{"formula": "tetragonal CaPt2B2C", "sg": "I4/mmm, no. 139", "xc": "r2SCAN meta-GGA", "mean Bader charge (Ca) [e]": 1.49, "mean Bader charge (Pt) [e]": -0.57, "mean Bader charge (B) [e]": 1.04, "mean Bader charge (C) [e]": -2.43}
{"formula": "monoclinic C6H8Mn3O10P2", "sg": "P21/c, no. 14", "xc": "r2SCAN+rVV10 shifted to the HSE06 gap", "onset of direct absorption at 1 per μm [eV]": 5.08, "theoretical onset above band gap [eV]": 0.58, "onset of direct absorption at 10 per μm [eV]": 7.01, "direct absorption at 589 nm [per μm]": 0.00, "efficiency of an ideal solar cell 0.5 μm thick by direct absorption [%]": 0.0}
{"formula": "HgSn2As2", "sg": "R-3m", "case": "119Sn Mössbauer spectrum", "xc": "r2SCAN+rVV10", "isomer shift against CaSnO3 or SnO2 (Sn) [mm/s]": 2.19, "quadrupole splitting (Sn) [mm/s]": -0.15, "field gradient Vzz (Sn) [×10²¹ V/m²]": 1.80, "field gradient's asymmetry (Sn)": 0.00}
{"formula": "orthorhombic La2Pd2Ge3", "sg": "Cmcm, no. 63", "xc": "r2SCAN meta-GGA", "mean Bader basin volume (La) [Å³]": 21.8, "mean Bader basin volume (Pd) [Å³]": 19.8, "mean Bader basin volume (Ge) [Å³]": 21.7}
{"formula": "cubic TiFeCoGe", "sg": "F-43m, no. 216", "xc": "r2SCAN meta-GGA", "log moment slope with log volume": 2.34, "hydrostatic bulk modulus [GPa]": 182}
{"formula": "orthorhombic LiSi2BO6", "sg": "Ibam, no. 72", "xc": "r2SCAN meta-GGA", "nearest neighbours (B–O) [Å]": 1.47, "nearest neighbours (Si–O) [Å]": 1.61, "nearest neighbours (Li–O) [Å]": 1.97}
{"formula": "Ti6NbRh5", "sg": "Immm", "xc": "r2SCAN meta-GGA", "formation energy [eV/atom]": -0.73}
{"formula": "monoclinic C17H16BrNO", "sg": "P21, no. 4", "xc": "r2SCAN+rVV10", "distance to the next valence band [eV]": 0.04}
{"formula": "Ba3Ga2GeSi", "sg": "Imm2", "xc": "r2SCAN meta-GGA", "states at the Fermi level per eV per atom of its element (Ba 5d)": 0.49, "states at the Fermi level per eV per atom of its element (Ga 4s)": 0.030, "states at the Fermi level per eV per atom of its element (Ga 4p)": 0.22, "states at the Fermi level per eV per atom of its element (Ge 4s)": 0.005, "states at the Fermi level per eV per atom of its element (Ge 4p)": 0.14, "states at the Fermi level per eV per atom of its element (Si 3p)": 0.15}
{"formula": "orthorhombic Ba2TeS", "sg": "Pmmn, no. 59", "xc": "r2SCAN+rVV10", "elastic constant (C11) [GPa]": 67.8, "elastic constant (C12) [GPa]": 11.8, "elastic constant (C13) [GPa]": 36.6, "elastic constant (C22) [GPa]": 86.7, "elastic constant (C23) [GPa]": 11.8, "elastic constant (C33) [GPa]": 67.9}
{"formula": "monoclinic NaCa4F10", "sg": "C2/m, no. 12", "xc": "r2SCAN meta-GGA", "nearest neighbours (F–F) [Å]": 2.06, "nearest neighbours (Na–F) [Å]": 2.21, "nearest neighbours (Ca–F) [Å]": 2.33}
{"formula": "cubic Sr3CaCu", "sg": "Pm-3m, no. 221", "xc": "r2SCAN meta-GGA", "nearest neighbours (Sr–Cu) [Å]": 3.04, "nearest neighbours (Sr–Ca) [Å]": 4.30}
{"formula": "hexagonal Ca3AgHf3F20", "sg": "P63/m, no. 176", "xc": "r2SCAN meta-GGA", "electrons per atom (filled shells, Ag 4d)": 9.3, "band centre from the valence band top (filled shells, Ag 4d) [eV]": -1.63, "electrons per atom (filled shells, Hf 5d)": 1.4, "band centre from the valence band top (filled shells, Hf 5d) [eV]": -3.82, "electrons per atom (filled shells, F 2p)": 5.6, "band centre from the valence band top (filled shells, F 2p) [eV]": -2.62}
{"formula": "TaNb3(PO4)6", "sg": "R3", "xc": "r2SCAN meta-GGA", "other spins edge below the valence band top [eV]": 3.60, "other spins edge above the conduction band bottom [eV]": 0.31}
{"formula": "olivine-type NaTbGeO4", "xc": "r2SCAN meta-GGA", "bulk modulus [GPa]": 96}
{"formula": "monoclinic C13H15NOS2", "sg": "P21, no. 4", "xc": "r2SCAN+rVV10", "mean Bader basin volume (C) [Å³]": 9.4, "mean Bader basin volume (H) [Å³]": 6.4, "mean Bader basin volume (O) [Å³]": 17.4, "mean Bader basin volume (N) [Å³]": 11.0, "mean Bader basin volume (S) [Å³]": 27.5}
{"formula": "orthorhombic Sc3Pd5", "sg": "Cmmm, no. 65", "xc": "r2SCAN meta-GGA", "mean Bader basin volume (Sc) [Å³]": 10.3, "mean Bader basin volume (Pd) [Å³]": 20.6}
{"formula": "triclinic C14H23NOSi", "sg": "P-1, no. 2", "xc": "r2SCAN+rVV10", "mean electron effective mass [m_e]": 1.30}
{"formula": "Cu12Al3Si", "sg": "P4/mmm", "xc": "r2SCAN meta-GGA", "bulk modulus [GPa]": 155}
{"formula": "tetragonal La2Rh3AuAs4", "sg": "P-4m2, no. 115", "xc": "r2SCAN meta-GGA", "mean Bader charge (La) [e]": 1.62, "mean Bader charge (Rh) [e]": -0.49, "mean Bader charge (Au) [e]": -0.49, "mean Bader charge (As) [e]": -0.32}
{"formula": "rhombohedral SrRhF6", "sg": "R-3, no. 148", "xc": "r2SCAN meta-GGA", "effective density of valence states at 300 K [per cm³]": 6.7e+20, "distance to the next valence band of its spin [eV]": 0.03, "distance to the valence top of the other spin [eV]": 0.28}
{"formula": "monoclinic AuGaS2", "sg": "Pc, no. 7", "xc": "r2SCAN with spin–orbit coupling", "valence spin splitting [meV]": 15, "valence spin splitting coefficient α [eV Å]": 0.31, "conduction spin splitting [meV]": 18, "conduction spin splitting coefficient α [eV Å]": 0.17}
{"formula": "monoclinic Ag2Zn3Ga2", "sg": "C2/m, no. 12", "xc": "r2SCAN meta-GGA", "field gradient Vzz (Ag) [×10²¹ V/m²]": -4.23, "field gradient's asymmetry (Ag)": 0.23, "field gradient Vzz (Ga) [×10²¹ V/m²]": -3.85, "field gradient's asymmetry (Ga)": 0.75, "quadrupole coupling size (Ga) [MHz]": 15.9, "highest NQR line (Ga) [MHz]": 8.68}
{"formula": "orthorhombic Sr2NiPdGa4", "sg": "Amm2, no. 38", "xc": "r2SCAN meta-GGA", "reflectance (450 nm) [%]": 42, "reflectance (550 nm) [%]": 45, "reflectance (633 nm) [%]": 56, "reflectance (650 nm) [%]": 60}